DFT results

Cu3Pt [Pm-3m], slip by 1/6[11-2] on (111), between atomic planes 2.13 Å apart
functional: r²SCAN
remark: not checked against measurements
γ_usf with in-plane atomic positions held fixed and relaxation along the plane normal: 195 mJ/m²
fractional slip displacement at the energy maximum, relaxed only along the plane normal: 0.57
ideal shear strength (atoms relaxed only normal to the slip plane): 3.75 GPa
generalized stacking fault energy (GSFE) at the end of the slip path, relaxed only normal to the fault plane: 147 mJ/m²

Si(111) with a full layer of H, one on each top Si atom, etch step (*Si)SiF3 + H2O(g) → *SiH + SiF3(OH)(g) (H2O breaking the last Si-Si back bond; once the site has reacted with 2 HF), 1.15 nm² cell
functional: r²SCAN+rVV10
zero-point correction to the activation barrier from the adsorbed state: -0.07 eV
zero-point contribution to the energy of the transition state above the separated reactants: -0.01 eV
zero-point vibrational energy correction to the adsorption energy before reaction: 0.06 eV
zero-point energy correction to the reaction energy, from separated reactants to separated products: -0.01 eV

H interstitial in low-density amorphous InGaZnO4 (5.53 g/cm³), 168-atom sample no. 7
functional: DD-PBE0 + transition-state theory with r²SCAN prefactors
remark: a learned potential made the glass; the activation energy is too high, to judge by measurements
Ea from an Arrhenius fit of the defect diffusivity over 100–400 °C, charge state +1: 1.19 eV
common logarithm of the pre-exponential diffusion constant D₀ in cm² s⁻¹, charge state +1, 100 to 400 °C: -1.3

Al (aluminium) [#225], Ta–vacancy pair (Va_Al–Ta_Al), in the lowest form on its migration path
functional: PBEsol
remark: this method missed its lab check
P_min, lowest principal value of the elastic dipole tensor Pij (P > 0 for expansion): -4.2 eV
median of the three elastic dipole tensor eigenvalues (positive when the crystal tends to expand): -2.7 eV
largest principal value of the elastic dipole tensor (positive for lattice expansion): -2.7 eV

dipolar dissociation (DD) channel e⁻ + InHCl2 → Cl⁻ + [InHCl]⁺ + e⁻ (gas phase)
functional: PBE0-D3(BJ)//ωB97X-D3(BJ)
remark: not checked against measurements
Eth (thermochemical, 0 K): 7.74 eV

α-cristobalite SiO2(101) with 4.9 single silanols per nm², reaction O-SiMe3* + BCl3 → O-BCl2* + SiMe3Cl (inhibitor's displacement; following O-H* + SiMe3(NMe2) → O-SiMe3* + HNMe2; the grafted Si is bonded to one O of the surface), 1.63 nm² cell
functional: rev-vdW-DF2//r²SCAN+rVV10
remark: not checked against measurements
reactant adsorption energy (negative if bound): -0.56 eV
energy change on going from the separated reactants to the separated products: -0.28 eV
energy of reaction from isolated reactants to adsorbed products, before any product desorbs: -0.78 eV
energy of desorption of the gaseous product: 0.51 eV

Cu (copper) [#225], Be substituting for Cu at the unstable stacking fault for 1/6[11-2] slip on (111)
functional: PBEsol on r²SCAN geometries
remark: not checked against measurements
segregation energy at the site closest to the fault plane (negative = bound): -0.020 eV

perovskite superlattice with SrTiO3 and CaTiO3 layered parallel to the (111) plane, 1 and 1 cation planes in turn, stress-free, space group Pmn21, pseudocubic axes a ≤ b ≤ c, single domain at 0 K and fixed strain
functional: PBEsol
remark: the same calculation in r2SCAN+rVV10 missed its lab check; a very soft mode makes the permittivity uncertain normal to the layers; functionals disagree over twofold along one direction; the cell is polar, so this may be a frozen ferroelectric's response; omits the quantum motion that keeps real SrTiO3 non-polar
average static permittivity ⟨εs⟩: 670
out-of-plane static relative permittivity: 610
static dielectric tensor component εaa: 1590
static permittivity εb: 212
static k value in the c direction: 212

nitrogen at the coincidence interface of rhodium (111) with silicon-terminated 3C-SiC(111), most stable site, one solute atom per 0.75 nm², matched at 4:3 surface cells, rotated by 30°, SiC strained by 0.7% and 0.7%
functional: r²SCAN
remark: an idealized interface, with no sites tried inside the SiC
nearest Rh neighbour distance from the N solute: 1.88 Å
Bader charge of solute N: -0.80 e
volume of the Voronoi polyhedron around the N solute: 9.8 Å3

pair of neutral Co and Lu atoms in vacuum, lowest electronic state found, the interaction energy over the bare nuclei's repulsion
functional: scalar-relativistic r²SCAN
remark: not checked against measurements
screening function χ at an internuclear separation of 0.7 Å: 0.0169
screening function χ at an internuclear separation of 0.8 Å: 0.0106
screening function χ at an internuclear separation of 0.9 Å: 0.00674

CNC(CH2)NC* → CH2CNC* + CN* on Ru(0001) precovered with 3.9 N atoms/nm², 1.02 nm² cell
functional: optB88-vdW//rev-vdW-DF2
remark: not checked against measurements; the layer rearranges into a higher form than its reference, and a lower one may exist; the search may have missed a lower arrangement of the layer
reaction energy at infinite separation of the adsorbed species: 0.18 eV

SnO2 (P42/mnm) with Ti on 6.25% of the Sn sites (1.7×10²¹ cm⁻³), periodic array of neutral dopants, at the undoped r2SCAN lattice, no spin-orbit coupling
functional: LAK on r²SCAN geometries
remark: not checked against measurements
calculated undoped band-gap energy Eg0: 2.191 eV
calculated eigenvalue gap between occupied and empty bands of the doped system on the k-mesh used: 2.342 eV

CuAu-ordered GaAlAs2 [P-4m2], Cu on Ga's site, an ordered alloy
functional: r²SCAN
remark: this charge state isn't settled
Bader charge on Cu for defect charge state q = 0: 0.31 e

non-crystalline In-Zn oxide of metal composition In:Zn = 1:3, H atom (of a hydroxyl; nearest O at 0.968 and 2.22 Å; its O has Zn at 2.05 Å (which has 4 O), Zn at 2.09 Å (4 O), Zn at 2.13 Å (5 O)) at interstitial H (charge +1; as a hydroxyl; nearest metals Zn at 2.3 Å, Zn at 2.4 Å, Zn at 2.5 Å, Zn at 2.6 Å and Zn at 2.7 Å)
functional: LAK on r²SCAN geometries
remark: such values missed their lab check, which had only other elements; a learned potential made the glass
C_Q (e²qQ/h) of ²H: 0.296 MHz
quadrupolar asymmetry parameter ηQ: 0.01

CHC(CH)CH on Si-terminated h-MoSi2(10-11)
functional: rev-vdW-DF2
net charge of the adsorbed species by Bader analysis: -2.61 e
Δφ on adsorption at 1.07 nm² per adsorbate: -0.35 eV
highest adsorbate normal-mode frequency (harmonic approximation): 3036 cm-1

N_O in amorphous In-Ga-Zn-O (In:Ga:Zn = 2:3:1), at an O site originally bonded to Ga at 1.83 Å, Ga at 1.87 Å, In at 2.16 Å, Fermi level at the conduction band minimum, against ½N2 and ½O2
functional: HSE06
remark: a learned potential made the glass; not checked against measurements, and a related check on crystals missed; one site in one model
defect formation energy E^f[X^q] for q = +1: 5.95 eV
defect formation energy E^f[X^q] for q = -1: 3.67 eV

free-standing (001) slab of polar orthorhombic (Pca21) HfO2 with 6 cation layers, polar axis c, with 2 NH3 taken up on each face per 26 Å² cell, faces named by its polarization as cut
functional: one-shot HSE06 on r²SCAN+rVV10 orbitals and geometries
remark: not checked against measurements; the lowest empty level may be a vacuum state; the film left that phase as it relaxed, and what it became depends on the search; sensitive to the arrangement of H; the k-mesh can miss a band edge
P+ surface electron affinity: 0.58 eV
Eea (negatively polarised face): 0.56 eV
calculated band gap Eg (counting any surface states): 4.51 eV

the reaction MoOBr4* → MoBr4* + O* on Mo(321)
functional: optB88-vdW//rev-vdW-DF2
remark: the same calculation in rev-vdW-DF2 missed its lab check; only an estimate, as no saddle converged; further bonds break past the saddle
forward barrier Ea,fwd, referenced to the adsorbed reactant: 0.22 eV
transition-state energy referenced to the vapour-phase reactant: -6.29 eV

polar orthorhombic (Pca21) ZrO2 with uncompensated vacancies on 1.56% of the O sites, (001) film at +2% biaxial strain, Zr32O63 cell, single domain, axis 1 the long one and 3 along the polarization as counted from fluorite
functional: r²SCAN+rVV10
remark: not checked against measurements
second-order elastic constant C44: 82 GPa
second-order elastic constant C55: 73 GPa
second-order elastic constant C66: 104 GPa

ZnO (P63mc) with In on 2.08% of the Zn sites (8.8×10²⁰ cm⁻³), periodic array of neutral dopants, at the undoped r2SCAN lattice, no spin-orbit coupling
functional: TASK on r²SCAN geometries
remark: the same calculation in HSE06 missed its lab check
Fermi level position with respect to the valence band edge (EF − Ev): 2.874 eV
doping-induced increase in optical bandgap: 0.926 eV
conduction-electron optical mass m_opt: 0.439 m_e
ħω_p: 1.66 eV

gaseous tetramethoxotitanium (Ti(OMe)4), C atom (bonded to 3 H and O; one of 4 alike), isolated molecule
functional: r²SCAN ΔSCF on r²SCAN+rVV10 geometries
vacuum-referenced C 1s core-level binding energy calibrated against one experimental peak: 291.95 eV
ΔBE(C 1s) vs. gas-phase CH4 (reference C bonded to 4 H): 1.11 eV
initial-state contribution to the carbon 1s chemical shift from carbon with 4 bonded hydrogen neighbours in CH4 vapour: 1.72 eV
C 1s final-state shift (screening part only) vs. C bonded to 4 H in CH4(g): -0.61 eV

entrance-channel complex of the gas-phase CH3CH2OH + SiH(NH2)3 → H2 + Si(NH2)3(OCH2CH3) reaction, singlet; second reactant: a molecular model of a hydride on nitride; surface modeled: silicon nitride
functional: ωB97X-D3(BJ)
relative entropy at 298 K and 1 bar (vs. separated reactants): -152.9 J/(mol K)
Σq_Hirshfeld (atoms of reactant 1): -0.04 e

pair of neutral In and Re atoms in vacuum, lowest electronic state found
functional: scalar-relativistic r²SCAN
relative energy E_rel of the second-lowest vs. the lowest electronic configuration found at 1.6 Å: 0.13 eV
relative energy E_rel of the second-lowest vs. the lowest electronic configuration found at 2.2 Å: 0.45 eV
relative energy E_rel of the second-lowest vs. the lowest electronic configuration found at 2.4 Å: 0.08 eV

aqueous SiH2(OH)-SiH2F, before any attack on the bond shown by the dash
functional: B3LYP-D4/C-PCM
Si(central)–Si(leaving) bond length: 2.351 Å